Simulation summary

Compound; System; Functional; Remark; Average segregation energy per antisite atom relative to a substitutional site in bulk Al3Sc (negative if bound) [eV]
Al substituting for Sc at the asymmetric 35.4° grain boundary (1 -4 1)/(-11 -4 5) (Σ27) in L12 Al3Sc; lowest-energy configuration found, 0.94 antisites/nm²; r2SCAN; not checked against measurements; -1.76